First-principles data

Compound & Space group & System & Theory & Remark & Result \\
\hline
Ni(CO)$_4$(ads) → Ni(CO)$_3$(ads) + CO(ads) on the Si-terminated (111) surface of NiSi$_2$ at a N(CH$_3$)$_2$ precoverage of 2.6 nm⁻² & - & in-plane cell area 1.15 nm² & harmonic transition-state theory on rev-vdW-DF2 & this method missed its lab check on clean surfaces' barriers; an adsorbed state may be short-lived; may be too fast, as any rise to the separated fragments isn't counted & log10 k$_{fwd}$ (s⁻¹) at 200 °C 1.4; log10 k$_{fwd}$ (s⁻¹) at 300 °C 3.0; log10 k$_{fwd}$ (s⁻¹) at 400 °C 4.2 \\
α-cristobalite SiO$_2$(101) slab bearing 4.9 single silanols (≡Si-OH) per square nanometer of surface & - & loss peak (mostly the O-H stretch of weakly hydrogen-bonded OH bonded to Si; the lower in wavenumber of 2 such) in the infrared difference spectrum (after less before, reacting groups only, field normal to the surface, 20 cm-1 line width) of the step O-H* + Si(nPr)Cl3 → O-SiCl3* + C3H8, in-plane cell area of 1.6 nm² & r2SCAN+rVV10 & not checked against measurements; the product may have lower forms & magnitude of the negative IR difference peak per cell, as the intensity of one line of equal height 18 km/mol \\
amorphous indium gallium zinc oxide with an atomic ratio of In:Ga:Zn = 3:1:2 & - & metal with a share of the trapped electrons at an O vacancy holding one H (charge -1; with two electrons trapped on metals) & HSE06 ΔSCF on r2SCAN geometries & not checked against measurements; a learned potential made the glass; most sites may ionize in a larger cell; some sites aren't minima in HSE06; most sites are probably less stable than at charge +1 & site-to-site variation (1σ) in the Ga 2p core-level shift across the 6 sites where the atom in question is Ga 0.20 eV \\
one Si atom on free-standing monolayer h-BN with a four-atom hole (one B and its three neighbours) & - & - & HSE06-D3(BJ) on r2SCAN+rVV10 geometries & r2SCAN+rVV10 missed the one such barrier measured; bonds of the sheet break open; only between two bound sites, not for getting free; leaving the opening costs more; partly strain, at r2SCAN+rVV10's lattice constant & E$_a$ for sheet penetration from the landing site 1.63 eV \\
elemental ruthenium & #225 & under (111)[11$\bar{2}$] shear, all other stress components relaxed & DFT (r2SCAN) & - & small-strain shear modulus 153 GPa \\
first transition state in the aqueous cleavage of the Hf-O bond of Hf(OH)3-OZr(OH)3 (a cluster model of doped or mixed HfO2) by H3PO4 & - & 3 further explicit waters, etchant at 1 mol/L, a path on which the metal first binds the new group; at this point: Hf-O forms & ωB97M-V/SMD//B3LYP-D4 & - & Wiberg bond order between the central Hf and the leaving O 0.53 \\
HNMe2 adsorbed on GaAs(100)-(2×2), ending in As-S pairs & - & adsorbed without dissociation, 0.78/nm² & r2SCAN+rVV10 & - & Bader charge on the adsorbate (net, positive for electron loss) 0.17 e; VL shift upon adsorption -0.61 eV \\
bare Rh(111) slab & - & Cl atom (bonded to Si, and to Rh of the surface; one of 2 alike) of intact adsorbed SiMe2Cl2, θ = 1.01 nm⁻² & r2SCAN ΔSCF on r2SCAN+rVV10 geometries & its lab check passed, but had no case like this; at best metastable, as a reacted form is lower & E$_B$(Cl 2p3/2) (E$_F$ = 0, calibrated to one experimental line) 200.16 eV \\
the reaction CH3C* → CH3* + C* on Ir(100) & - & - & harmonic transition-state theory on r2SCAN+rVV10//rev-vdW-DF2 & the same calculation in rev-vdW-DF2 missed its lab check on barriers & log10 k$_{fwd}$ (s⁻¹) at 200 °C -2.5; log10 k$_{fwd}$ (s⁻¹) at 300 °C 0.2; log10 k$_{fwd}$ (s⁻¹) at 400 °C 2.1; log₁₀(k_−1/s⁻¹), reverse step, per site with θ = 1 for each reacting adsorbate, T = 300 °C 2.3 \\
SiMe3(NMe2) adsorbed on bare β-Si3N4(10-10) & - & adsorbed without dissociation, 0.76/nm² & ωB97M-V//r2SCAN+rVV10 & not checked against measurements; a bond of the surface opens & ΔE$_{ads}$ (negative means binding) -3.25 eV \\
a-In-Zn-O (cation ratio In:Zn = 2:1) & - & Zn atom (with a share of the trapped electrons; neighbours O at 1.97, 2.07 and 2.14 Å; nearest metal In at 2.60 Å; 1.72 Å from the defect) at an O vacancy (charge 0; the missing O was bonded to 1 In and 2 Zn; nearest metals Zn at 1.7 Å, In at 1.8 Å, Zn at 2.4 Å, In at 3.5 Å and In at 3.5 Å) & r2SCAN ΔSCF & not checked against measurements; a learned potential made the glass; includes a lasting rearrangement of the glass & Zn 2p core-level shift (CLS) from the mean Zn binding energy in the pristine film 0.30 eV \\
zinc monoselenide & - & Ba$_\text{Zn}$ center & DD-RSH-CAM & a charge may not be stable & 0–0 transition energy for electron capture starting from charge state +1 2.57 eV; reorganization energy for electron capture by the q = +1 defect 0.64 eV; mean phonon energy ħω for electron capture at q = +1 18 meV; classical electron capture barrier ΔE$_b$ (initial charge +1) 1.45 eV; photoluminescence peak energy for radiative recombination of a conduction-band electron with the defect in charge state +1 1.93 eV; luminescence band width at room temperature for capture of an electron by the defect with charge +1 0.44 eV \\
aluminium nitride & - & C$_\text{N}$–B$_\text{Al}$, charge +2, spin 1/2, about Cs symmetry, nucleus: N with 4 Al at 1.86 to 1.93 Å, 3.32 Å from the atom with the most spin, mean of 2 alike & r2SCAN on HSE06 geometries & - & Voronoi spin population of the atom 0.025 electrons \\
a-In-Ga-O (cation ratio In:Ga = 2:1) & - & 12 non-hydroxyl O atoms (those within 4 Å of the defect) at interstitial H (charge +1; as a hydroxyl; nearest metals In at 2.6 Å, Ga at 2.6 Å, In at 2.7 Å, In at 2.8 Å and In at 3.5 Å) & DFT (r2SCAN) & not checked against measurements; a learned potential made the glass; without the cell's charged background, about 0.2 eV higher per unit of positive charge & mean O 1s ΔBE (initial state, same atoms, defective minus defect-free) 0.05 eV \\
fluorine incorporated in place of oxygen in an amorphous oxide of In, Ga and Zn in the atomic ratio 1:4:1 & - & O site, d(Ga–O) = 1.81, 1.93, 1.94 Å in the defect-free cell & HISS & a learned potential made the glass; not checked against measurements; one site in one model & Fermi level, counted upwards from the conduction band minimum, at which the ion takes two electrons and parts into a neutral O vacancy and a distant ion (charge +1) -0.12 eV \\
LiNbO3-type lithium metatantalate & - & Mn$_\text{Ta}$ center, growth conditions chosen to minimise the dopant's formation energy, chemical potentials of -4.14 eV (Mn) and -8.3 eV (Ta) referenced to the elements & r2SCAN with HSE06 band edges & the defect may not keep this charge in a larger cell; not checked against measurements & charge-state -4 formation energy (E$_F$ at the VB maximum) 16.48 eV \\
wurtzite GaN & P63mc & Mn on Ga's site next to interstitial H, charge +1, spin 2, about Cs symmetry, nucleus: Ga with 4 N at 1.93 to 1.95 Å, 3.32 Å from the atom with the most spin, mean of 2 alike & r2SCAN on HSE06 geometries & the isotropic part lacks core polarization; in a test radical the isotropic part was over 25% off the all-electron value & ⁶⁹Ga isotropic hyperfine coupling 21.1 MHz; dipolar hyperfine coupling T(⁶⁹Ga) (A∥ = A$_{iso}$ + 2T) 1.32 MHz \\
γ-polytype InSe (R3m) where As occupies 2% of the Se sites, dopant density 3.4 × 10²⁰ cm⁻³ & - & bulk, neutral dopants in a periodic supercell, site with 3 In neighbors below the layer midplane (along z), pristine r2SCAN+rVV10 lattice constants, 3m site symmetry, SOC neglected & LAK on r2SCAN+rVV10 geometries & not checked against measurements; another form is close in energy, and other methods may prefer it & E$_V$ − E$_F$ (undoped host with the same number of holes in jellium) 0.237 eV \\
zircon-type hafnium(IV) silicate & - & N$_\text{O}$–Al$_\text{Si}$, charge +3, spin 1/2, about C1 symmetry, nucleus: Si with 4 O at 1.62 to 1.64 Å, 3.02 Å from the atom with the most spin & r2SCAN on HSE06 geometries & the isotropic part lacks core polarization & isotropic part of the ²⁹Si hyperfine tensor -0.15 MHz; ²⁹Si anisotropic hyperfine parameter b (with A∥ = a + 2b) -0.48 MHz \\
tantalum disilicide & #180 & freestanding nanowire (growth direction [2$\bar{1}$$\bar{1}$0], diameter 1.18 nm), wire stoichiometry Ta$_{12}$Si$_{24}$, 36 atoms in the 1D unit cell, temperature 300 K, axial current flow & DFT (r2SCAN) & not checked against measurements; partly reconstructed from the ideal cut; magnetic here, unlike the bulk, perhaps spuriously & ballistic conductance 2.78 G₀; Sharvin conductance per unit cross section G$_{Sh}$/A 0.198 ×10¹⁵ S/m²; specific ballistic conductance (G/A) divided by its bulk value 0.531; conductivity normalised by its bulk value at the same constant τ 0.257; G↑/(G↑ + G↓) in the ballistic limit (↑ = majority spin) 46 % \\
amorphous Ga-Zn oxide (Ga:Zn = 5:1) & - & O atom (neighbours Ga at 1.82 Å (which has 4 O), Zn at 1.99 Å (5 O), Zn at 2.04 Å (6 O), Ga at 2.29 Å (5 O)), defect-free, quenched sample 3, 1 eV broadening, energy scale calibrated to ZnO's measured peak & LAK with a full core hole on r2SCAN geometries & such values missed their lab check; a learned potential made the glass & O K-edge onset energy (σ = 0.25 Mb) 531.92 eV; center of mass of the O K-edge XAS spectrum between 528 and 548 eV 538.78 eV; energy of the 1st of 2 peaks in the oxygen K-edge X-ray absorption spectrum 534.7 eV; O K-edge photoabsorption peak location (no. 2 of 2) 541.1 eV \\
diamond(100)-(2×1):H, one H on each dimer atom & - & etch step (*C)2(*CH)CH + I(g) → (*C)2(*CH)C• + HI(g) (I• taking H), surface area of 1.01 nm² per cell & RPBE//r2SCAN+rVV10 & not checked against measurements; without the halogen atom's spin-orbit coupling & ΔE$_{rxn}$ (separated reactants → separated products) 1.12 eV \\
reaction Hf(CH3)2Cp2* + H* → Hf(CH3)2(Cp)* + CpH* on Hf/N-terminated HfN(100) & - & - & harmonic transition-state theory on optB88-vdW//rev-vdW-DF2 & the same calculation in rev-vdW-DF2 missed its lab check on barriers; an adsorbed state has a lower form, perhaps behind a barrier; the saddle is only one stage's, and another may be higher; a lower minimum lies just before the saddle; DFT didn't follow the whole path & log₁₀(k$_1$/s⁻¹), forward step, per site with θ = 1 for each adsorbed reactant, T = 200 °C -3.1; log₁₀(k$_1$/s⁻¹), forward step, per site with θ = 1 for each adsorbed reactant, T = 300 °C -0.7; log₁₀(k$_1$/s⁻¹), forward step, per site with θ = 1 for each adsorbed reactant, T = 400 °C 1.0 \\
Si(100)-(2×1):Cl with one Cl on each dimer atom & - & etch step (*Si)SiCl3 + F(g) → *Si• + SiCl3F(g) (F• breaking the last Si-Si back bond; once the site has reacted with 2 Cl2), surface area of 1.18 nm² per cell & rev-vdW-DF2//r2SCAN+rVV10 & not checked against measurements; includes the strain of a crowded layer & ΔE$_{rxn}$ (separated reactants → separated products) -6.37 eV; energy of the adsorbed product state with respect to the separated reactants -6.66 eV; energy to desorb the gaseous product 0.29 eV \\